| Crystal | Case | Method | Remark | Result |
|---|---|---|---|---|
| trimethylsilyl-passivated SiO₂ (101) surface (α-cristobalite model) with 2.4 ≡Si-O-SiMe3 and 2.4 OH per nm² | etch step (*O)Si(CH3)3 + COF2(g) → (*O)SiF(CH3)2 + CH3(COF)(g) (COF2 replacing CH3), 1.63 nm² surface cell | ωB97M-V//r²SCAN+rVV10 with a CCSD(T) cluster correction | r2SCAN+rVV10 missed its lab check on barriers; the saddle may be that of another motion | activation barrier (from the adsorbed state) 1.89 eV; transition-state energy (relative to the separated reactants) 1.53 eV; reverse barrier (from the adsorbed products) 4.17 eV; overall barrier (largest rise from any state to a later one, desorption included) 1.89 eV |
| otherwise H-covered Si(110) | reaction Si3H8(g) → Si2H5* + SiH3* (dissociative adsorption) at two bonded surface atoms (bare Si and bare Si), 1.25 nm² cell | HSE06-D3(BJ)//r²SCAN+rVV10 with a CCSD(T) cluster correction | r2SCAN+rVV10 missed its lab check on barriers; a lower path may exist | activation barrier (from the adsorbed state) 0.59 eV; transition-state energy (relative to the separated reactants) -0.07 eV; reverse barrier 2.64 eV; overall barrier (largest rise from any state to a later one) 0.59 eV |
| Cl-terminated Si(001)-(2×1) | reaction SiH4(g) + Cl* → H* + SiH3Cl(g) (exchange with a surface group; the two bonds swap partners) at a surface Ge atom next to Si, 2.36 nm² surface cell | RPBE//r²SCAN+rVV10 | not checked against measurements; other bonds change too | activation barrier (from the adsorbed state) 1.97 eV; transition-state energy (relative to the separated reactants) 2.05 eV; reverse barrier (from the adsorbed products) 1.36 eV |